Simulation summary

We ran HISS on H_i in a-In-Zn-O (In:Zn = 5:1) (simulation cell of 174 atoms, sample ID 6, Fermi level at the conduction band bottom, energies vs. ½H2) (remark: a learned potential made the glass; the activation energy is too high, to judge by measurements) and found that its formation plus migration energy for long-range diffusion, from the lowest-energy site, charge state +1 is -0.01 eV.
We ran hybrid DFT (HSE06) on H_i defect in amorphous In-Ga-Zn oxide, cation ratio In:Ga:Zn = 5:1:6 (averaged across samples, EF at the CBM, relative to half the H2 energy) (remark: a learned potential made the glass; the activation energy is too high, to judge by measurements) and found that its formation plus migration energy for long-range diffusion, from the lowest-energy site, charge state +1 is -0.08 eV.
We ran hybrid DFT (HSE06) on H_i in a-In-Ga-O (In:Ga = 1:2) (simulation cell of 180 atoms, sample ID 2, Fermi level at the conduction band bottom, energies vs. ½H2) (remark: a learned potential made the glass; the activation energy is too high, to judge by measurements) and found that its formation plus migration energy for long-range diffusion, from the lowest-energy site, charge state +1 is 0.42 eV.
When H_i in a-In-Zn-O (In:Zn = 1:3) (simulation cell of 153 atoms, sample ID 4, Fermi level at the conduction band bottom, energies vs. ½H2) is calculated with DFT (r2SCAN) (remark: a learned potential made the glass; the activation energy is too high, to judge by measurements), the formation plus migration energy for long-range diffusion, from the lowest-energy site, charge state +1 is -0.08 eV.
We ran HSE06 (relaxed in HSE06) on H_i in a-In-Mg-O (In:Mg = 5:1) (simulation cell of 145 atoms, sample ID 3, Fermi level at the conduction band bottom, energies vs. ½H2) (remark: a learned potential made the glass; the activation energy is too high, to judge by measurements on In-Ga-Zn oxides) and found that its formation plus migration energy for long-range diffusion, from the lowest-energy site, charge state +1 is -0.03 eV.
We ran DFT (r2SCAN) on interstitial H in amorphous In-Ti oxide (In:Ti = 5:1) (155-atom sample no. 4, Fermi level at the conduction band minimum, against ½H2) (remark: a learned potential made the glass; the activation energy is too high, to judge by measurements on In-Ga-Zn oxides) and found that its formation plus migration energy for long-range diffusion, from the lowest-energy site, charge state +1 is 0.22 eV.
When interstitial H in amorphous In-Al-Zn oxide (In:Al:Zn = 3:1:2) (154-atom sample no. 1, Fermi level at the conduction band minimum, against ½H2) is calculated with hybrid DFT (HSE06) (remark: a learned potential made the glass; the activation energy is too high, to judge by measurements on In-Ga-Zn oxides), the formation plus migration energy for long-range diffusion, from the lowest-energy site, charge state +1 is 0.27 eV.
When H_i defect in amorphous In-Ga-Sn oxide, cation ratio In:Ga:Sn = 4:1:1 (simulation cell of 155 atoms, sample ID 5, Fermi level at the conduction band bottom, energies vs. ½H2) is calculated with DD-PBE0 (remark: a learned potential made the glass; the activation energy is too high, to judge by measurements on In-Ga-Zn oxides), the formation plus migration energy for long-range diffusion, from the lowest-energy site, charge state +1 is 0.12 eV.
When H_i in a-In-Zn-O (In:Zn = 1:2) (averaged across samples, EF at the CBM, relative to half the H2 energy) is calculated with hybrid DFT (HSE06) (remark: a learned potential made the glass; the activation energy is too high, to judge by measurements), the formation plus migration energy for long-range diffusion, from the lowest-energy site, charge state +1 is -0.03 eV.
We ran DD-PBE0 on H_i in a-In-Si-O (In:Si = 5:1) (simulation cell of 155 atoms, sample ID 4, Fermi level at the conduction band bottom, energies vs. ½H2) (remark: a learned potential made the glass; the activation energy is too high, to judge by measurements on In-Ga-Zn oxides) and found that its formation plus migration energy for long-range diffusion, from the lowest-energy site, charge state +1 is 0.49 eV.
When interstitial H in amorphous In-Sn-Zn oxide (In:Sn:Zn = 4:1:1) (150-atom sample no. 3, Fermi level at the conduction band minimum, against ½H2) is calculated with HISS (remark: a learned potential made the glass; the activation energy is too high, to judge by measurements on In-Ga-Zn oxides), the formation plus migration energy for long-range diffusion, from the lowest-energy site, charge state +1 is 0.01 eV.
We ran hybrid DFT (HSE06) on interstitial H in amorphous Ga-Zn oxide (Ga:Zn = 5:1) (174-atom sample no. 6, Fermi level at the conduction band minimum, against ½H2) (remark: a learned potential made the glass; the activation energy is too high, to judge by measurements) and found that its formation plus migration energy for long-range diffusion, from the lowest-energy site, charge state +1 is 1.00 eV.
When interstitial H in amorphous In-W-Zn oxide (In:W:Zn = 3:1:2) (155-atom sample no. 5, Fermi level at the conduction band minimum, against ½H2) is calculated with hybrid DFT (HSE06) (remark: a learned potential made the glass; the activation energy is too high, to judge by measurements on In-Ga-Zn oxides), the formation plus migration energy for long-range diffusion, from the lowest-energy site, charge state +1 is 0.68 eV.
We ran HISS on H_i defect in amorphous In-Ga-Zn oxide, cation ratio In:Ga:Zn = 10:1:1 (averaged across samples, EF at the CBM, relative to half the H2 energy) (remark: a learned potential made the glass; the activation energy is too high, to judge by measurements) and found that its formation plus migration energy for long-range diffusion, from the lowest-energy site, charge state +1 is 0.11 eV.